Task: estimate the PET-OMat-S (machine-learned potential) result for Pb7SnSe8 in Fm-3m.
Answer: ΔEf -0.55 eV atom⁻¹

Q: What does PBEsol give for Sr2ScRuO6 in Fm-3m (remark: not the ground state)?
A: The compression modulus is 163 GPa.

Q: What does PET-OMAD-S (machine-learned potential) give for Ni5Zr in Cmmm (remark: without LO-TO splitting)?
A: The maximum zone-center phonon frequency (no LO-TO splitting) is 264 1/cm.

Q: What does r2SCAN give for NiPt2Fe in C2/m?
A: The calculated E_gap is 0.00 eV.